{"formula": "O1 Sr2 Te1", "sg": "P4/nmm", "xc": "HSEsol", "formation enthalpy [eV atom⁻¹]": -2.42}
{"formula": "Al2 Hf6 Ni1", "sg": "P-62m", "xc": "DFT-r2SCAN", "formation enthalpy [eV atom⁻¹]": -0.37}